| formula | space group | case | theory | remark | result |
|---|---|---|---|---|---|
| HfK₂Se₃ | P3̄1m, no. 162 | - | HSE | - | computed lowest direct bandgap 2.85 eV |
| OsMo₂V₂ | R3̄m, no. 166 | - | r²SCAN | - | mean atomic volume 14.2 Å3/atom |
| Ga₈Tc₃Pa₃ | Immm, no. 71 | - | r²SCAN | the magnetic order is undecided | magnetization M 0.06 μB per atom |
| GaSr₂SiC₆ | P6̄m2, no. 187 | wavelength: 800, thickness: 10 | PBEsol, from the optical spectrum | - | intraband plasma frequency 4.19 eV |